Calculated properties

At the HSE06 on r2SCAN geometries level, an O atom (bonded to 3 In and 1 Zn; 3.89 Å from the defect) at an O vacancy with one H 2.2 Å away (charge -1; as H on metal; the missing O was bonded to 2 Ga and 1 Zn; the metals nearest to the vacant site are Ga at 1.6 Å, Ga at 1.6 Å, Zn at 2.1 Å, Ga at 3.2 Å and Zn at 3.4 Å) in InGaZnO₄ (amorphous, quench rate = 3 K/ps) (remark: such values missed their lab check; a learned potential made the glass; metals trap two of the electrons, and in HSE06 such forms are almost never as stable as charge +1) shows a ¹⁷O quadrupolar coupling constant C_Q of 2.56 MHz.

According to HISS, C_O-H complex near the a-Al₂O₃/a-InGaZnO₄ interface (in the amorphous InGaZnO₄, 3.5 Å away from interface 2) (remark: one site in one model; one charge is only metastable; the passivant doesn't stay bonded at the defect; includes a wider rearrangement of the stack; an unsure charge correction; the same calculation in HSE06 missed its lab check) has a (+5/+4) charge transition level above the a-InGaZnO₄ VBM of 4.99 eV.

According to DD-PBE0 on HSE06 geometries, the Nb–F complex (Nb_Zr–Fᵢ) in monoclinic ZrO₂ (net charge -2, spin quantum number 1, approx. C1 local symmetry) has an integrated spin density summed over all F sites of 0.01 electrons, an integrated spin density summed over all Nb sites of 1.44 electrons, an integrated spin density summed over all O sites of 0.41 electrons and an integrated spin density summed over all Zr sites of 0.14 electrons.

According to optB88-vdW//rev-vdW-DF2, the surface step Ti(CH₃)Cl₃* + H* ⟶ Ti(CH₃)Cl₂* + HCl* on Al₃Ti(110) terminated by Al (remark: the same calculation in rev-vdW-DF2 missed its lab check; DFT didn't follow the whole path) has a reaction barrier referenced to the separately adsorbed reactants of 1.92 eV.

According to HSE06 on r2SCAN geometries, an In atom (bonded to 5 O at 2.09 to 2.20 Å) in amorphous In-Zn mixed oxide with a molar In-to-Zn ratio of 5:1 (no defects, quench #3) (remark: such values missed their lab check, which had only other elements; a learned potential made the glass) has an indium-115 quadrupolar coupling C_Q of 207 MHz.

At the HSE06 level, the Zn–Co complex (Zn_Si–Coᵢ) in diamond cubic Si (net charge -1, S = 1 spin state, roughly trigonal (C_3v)) shows an integrated spin density summed over all Co sites of 1.79 electrons, an integrated spin density summed over all Si sites of 0.17 electrons and an integrated spin density summed over all Zn sites of 0.04 electrons.

At the harmonic transition-state theory on rev-vdW-DF2 level, the reaction SiH3N(CH3)2* → N(CH3)2* + SiH3* on Si-terminated PtSi(011) (axes b < a < c) precovered with 3.8 CH2CHCH2 per nm² (1.58 nm² cell) (remark: this method missed its lab check on clean surfaces' barriers; may be too fast, as any rise to the separated fragments isn't counted) shows a lg(k_fwd/s⁻¹) at 200 °C of 5.8, a lg(k_fwd/s⁻¹) at 300 °C of 6.5 and a lg(k_fwd/s⁻¹) at 400 °C of 7.0.

At the PBEsol ΔSCF on r2SCAN+rVV10 geometries level, an O atom (in C11H10Co2O5; bonded to C; O-C 1.18 Å) of the adsorbed product of the step CCTBA → CO* + C11H10Co2O5* (CCTBA dissociates at its Co-C bond) on adsorbate-free Co(0001) (1.19 nm⁻² coverage) (remark: not checked against measurements; the product may have lower forms) shows a ΔE_B(O 1s) + Φ(adsorbate-free surface), relative to gaseous Co2(CO)6(HC≡CtBu), O bonded to C of -3.16 eV.

According to r2SCAN-D4//ωB97X-D3(BJ), the protonolysis channel of the gas-phase VCl₄ + CH₃CH(CH₃)OH reaction leading to V(CH₃CH(CH₃)O)Cl₃ + HCl (remark: the same calculation in ωB97M-V missed its lab check on activation energies) has an enthalpy barrier at 298 K with respect to the free reactants on the doublet potential energy surface of -6.2 kJ/mol.

At the binary-encounter-Bethe (BEB) theory on G0W0 levels//ωB97X-D3(BJ) level, gaseous TaO2Br (name: bromodioxotantalum) (remark: not checked against measurements) shows an electron collisional ionisation rate coefficient in a Maxwellian plasma with kT_e = 2 eV of 2.4e-16 m³/s, an electron collisional ionisation rate coefficient in a Maxwellian plasma with kT_e = 3 eV of 2.2e-15 m³/s, an electron collisional ionisation rate coefficient in a Maxwellian plasma with kT_e = 5 eV of 1.6e-14 m³/s and an electron collisional ionisation rate coefficient in a Maxwellian plasma with kT_e = 10 eV of 8.2e-14 m³/s.

According to optB86b-vdW, a bilayer of SnSSe (S-Sn-Se from the bottom) on SnSe₂ in AbC CaB stacking (stacking written from the bottom layer up, anion sites capitalized, lattice mismatch fully accommodated by strain) (remark: not checked against measurements) has a potential step (top vacuum minus bottom vacuum) of 327.6 mV.

According to PBEsol at r2SCAN's lattice, the Cd–N complex (Cd_In–N_P) in zinc-blende InP in F-43m (charge -1, C3v symmetry, local vibrational mode: the 2nd highest of 2) has a harmonic vibrational frequency (64-site supercell, single k-point) of 384 cm-1.

At the ωB97X-D3(BJ) level, the transition state of the gas-phase protolysis Ru(CH3)Cp(CO)2 + HBr → RuCpBr(CO)2 + CH4 (step 1 of 2 on the singlet surface) shows an imaginary frequency magnitude of 1202 cm-1, a r(Ru–H) for the extra bond linking the two reactants of 2.04 Å, a Ru-H Mayer bond order (extra bond between the reactants) of 0.15 and a Σq_Hirshfeld (atoms of reactant 1) of 0.39 e.

According to ωB97M-V//r2SCAN+rVV10, the reaction O-H* + O-Zr(NMe2)3* → (O)2Zr(NMe2)2* + HNMe2 (later ligand exchange; following O-H* + Zr(NMe2)4 → O-Zr(NMe2)3* + HNMe2; the grafted Zr is bonded to one O and two OH of the surface) on hydroxylated hexagonal La2O3(0001), with 10.0 OH per nm² (1.20 nm² cell) (remark: r2SCAN+rVV10 missed its lab check on barriers) has a forward activation energy of 0.36 eV, a reverse activation barrier measured from the adsorbed final state of 0.84 eV and an overall activation energy, largest rise from any state to a later one, with desorption included of 0.78 eV.

According to r²SCAN, wurtzite CdS (P6₃mc) in which Cl replaces 6.25% of the S atoms, a dopant density of 1.2×10²¹ cm⁻³ (periodic dopant array, charge state q = 0, cell fixed to the undoped r2SCAN+rVV10 lattice, no SOC) (remark: not checked against measurements) has a calculated E_g (undoped host) of 1.659 eV.

According to r²SCAN, H interstitial (H_i) near the interface, nitrided SiO₂ on 4H-SiC polar faces (0.3 Å into the amorphous SiO2 from interface 2, the C face, (000-1), of 4H-SiC against nitrided SiO2, bonded to 1 N at charge +1, bonded to 1 C at charge -1, Fermi level at the VBM of 4H-SiC, against H2 molecules) (remark: one site in one model; not checked against measurements) has an E_form(q = +1) of -1.06 eV.